Computed values

NiPd (No. 166), constrained to the NiCu lattice
functional: GGA-PBE
density of states within about 0.2 eV of the Fermi level: 2.210 states/eV per atom
mean Fermi velocity: 2.564 10⁵ m/s
largest spin moment on one atom: 0.000 μB

TiWC (No. 156), pressure: 5 GPa
functional: r²SCAN
density of states within about 0.2 eV of the Fermi level: 0.236 states/eV per atom
mean Fermi velocity: 2.374 10⁵ m/s

Sr2SbNbO6 (No. 123)
functional: GGA-PBE
remark: doubtful
density of states within about 0.2 eV of the Fermi level: 0.190 states/eV per atom

ordered Si0.5Ge0.25Sn0.25 (No. 156), +1.6% [11-20] uniaxial strain, lateral dimensions fixed
functional: LDA
density of states within about 0.2 eV of the Fermi level: 0.066 states/eV per atom

IrRhCo2 (No. 8), +2% [010] uniaxial strain, lateral dimensions fixed
functional: GGA-PBEsol
density of states within about 0.2 eV of the Fermi level: 1.467 states/eV per atom
mean Fermi velocity: 2.980 10⁵ m/s
spin polarisation near the Fermi level: -6.54 %
largest spin moment on one atom: 1.310 μB
energy relative to the unstrained cell: 6.985 meV/atom
uniaxial stress, positive in tension: 9.102 GPa

TiReS2Te2 (No. 187), pressure: 1 GPa
functional: LDA
density of states within about 0.2 eV of the Fermi level: 0.915 states/eV per atom

AgIn2 (No. 140)
functional: rev-vdW-DF2
density of states within about 0.2 eV of the Fermi level: 0.368 states/eV per atom
energy relative to the I4/mmm structure: 55.09 meV/atom

CuGa2SiN4 (No. 187)
functional: RPBE
density of states within about 0.2 eV of the Fermi level: 0.174 states/eV per atom

Si4GeSn3 (R3m), +1.6% biaxial strain in the (0001) plane, other dimensions held
functional: GGA-PBE
density of states within about 0.2 eV of the Fermi level: 0.158 states/eV per atom
energy relative to the unstrained cell: 4.984 meV/atom
mean in-plane stress, positive in tension: 1.844 GPa

CoTi (Pm-3m), on the lattice of CoFe
functional: GGA-PBE
remark: doubtful
density of states within about 0.2 eV of the Fermi level: 1.089 states/eV per atom
spin polarisation near the Fermi level: 6.66 %
largest spin moment on one atom: 0.560 μB

Nb (Fm-3m)
functional: GGA-PBEsol
density of states within about 0.2 eV of the Fermi level: 1.525 states/eV per atom
mean Fermi velocity: 5.014 10⁵ m/s
energy relative to the bcc structure: 345.1 meV/atom

ordered NbS1.5Se0.5, 2D slab
functional: GGA-PBEsol
density of states within about 0.2 eV of the Fermi level: 0.812 states/eV per atom

PbGeCSi (Pm)
functional: GGA-PBEsol
remark: doubtful
density of states within about 0.2 eV of the Fermi level: 0.208 states/eV per atom

chromium disilicide (No. 139)
functional: AM05
remark: doubtful
density of states within about 0.2 eV of the Fermi level: 0.114 states/eV per atom

BiTaSe4 (No. 187), -1.5% (0001) biaxial strain
functional: LDA
density of states within about 0.2 eV of the Fermi level: 0.729 states/eV per atom

ThRh2 (No. 194), pressure: 6 GPa
functional: GGA-PBEsol
density of states within about 0.2 eV of the Fermi level: 0.251 states/eV per atom

SrHfZn2 (No. 123)
functional: GGA-PBE
density of states within about 0.2 eV of the Fermi level: 0.621 states/eV per atom

ordered Cd0.5Hg0.5O (No. 123), +2.25% [100] uniaxial strain, lateral dimensions fixed
functional: r2SCAN+SOC
density of states within about 0.2 eV of the Fermi level: 0.141 states/eV per atom

ordered Zr0.5Ti0.5N (No. 166), (0001) biaxial strain, ε∥ = +1.6%, ε⊥ = 0
functional: GGA-PBEsol
density of states within about 0.2 eV of the Fermi level: 0.403 states/eV per atom
energy relative to the unstrained cell: 10.09 meV/atom
mean in-plane stress, positive in tension: 9.351 GPa

RuNiAl2 (No. 123), +4.5% [100]/[001] shear strain
functional: GGA-PBE
density of states within about 0.2 eV of the Fermi level: 0.349 states/eV per atom
mean Fermi velocity: 5.295 10⁵ m/s
energy relative to the unstrained cell: 8.527 meV/atom
shear stress: 4.724 GPa

PbCdS2 (P4/mmm)
functional: GGA-PBEsol
density of states within about 0.2 eV of the Fermi level: 0.142 states/eV per atom

Na4Sb3Br3 (No. 8)
functional: GGA-PBEsol
density of states within about 0.2 eV of the Fermi level: 0.297 states/eV per atom

CoPd3Ni2 (Amm2), +3% biaxial strain in the (001) plane, other dimensions held
functional: GGA-PBEsol
density of states within about 0.2 eV of the Fermi level: 1.574 states/eV per atom
spin polarisation near the Fermi level: -79.21 %
largest spin moment on one atom: 2.041 μB
mean in-plane stress, positive in tension: 11.67 GPa

ordered W0.25Mo0.75N (No. 10), +1% [010] uniaxial strain, lateral dimensions fixed
functional: GGA-PBEsol
density of states within about 0.2 eV of the Fermi level: 0.438 states/eV per atom
energy relative to the unstrained cell: 1.716 meV/atom
uniaxial stress, positive in tension: 6.078 GPa